DFT results

formula  symmetry  functional  result
trigonal AcRhSnO6  P-31c  DFT-r2SCAN  5s-projected electron count per Sn site in the occupied bands 0.6; E_F-referenced center of mass of the occupied Sn 5s partial DOS -6.62 eV; 5p-projected electron count per Sn site in the occupied bands 0.8; E_F-referenced center of mass of the occupied Sn 5p partial DOS -4.46 eV; 2p-projected electron count per O site in the occupied bands 4.8; E_F-referenced center of mass of the occupied O 2p partial DOS -3.05 eV
orthorhombic Ca3Pd2Sb3  Cmcm  DFT-r2SCAN  4d-projected electron count per Pd site in the occupied bands 9.5; E_F-referenced center of mass of the occupied Pd 4d partial DOS -3.16 eV; 5s-projected electron count per Sb site in the occupied bands 1.7; E_F-referenced center of mass of the occupied Sb 5s partial DOS -9.70 eV; 5p-projected electron count per Sb site in the occupied bands 4.2; E_F-referenced center of mass of the occupied Sb 5p partial DOS -2.93 eV